DFT results

- Mg2Au2Zn (P4/mbm): r²SCAN quadrupole coupling size (Zn) 24.0 MHz, highest NQR line (Zn) 7.19 MHz
- La5ScIn6 (Immm): r²SCAN permittivity at 633 nm (ε1) -2.5, permittivity at 633 nm (ε2) 23